DFT results

r2SCAN+rVV10 gives orthorhombic Na4SiSe4 in Pnma a m_e* of 0.29 m_e.

DFT (r2SCAN) gives tetragonal Mg3AuZn2 in P4/mmm a V/N of 17.4 Å³ per atom.

DFT (r2SCAN) predicts that Sr2Ga3Ge in Fmmm has a C_abs/V of a small sphere in water (400–700 nm) of 12 μm²/μm³ and a C_abs/V of a small sphere in water (700–1350 nm) of 5.5 μm²/μm³.

DFT (r2SCAN) predicts that hexagonal ZrCuAu in P-6m2 has a C_abs/V of a small sphere in water (400–700 nm) of 15 μm²/μm³ and a C_abs/V of a small sphere in water (700–1350 nm) of 4.7 μm²/μm³.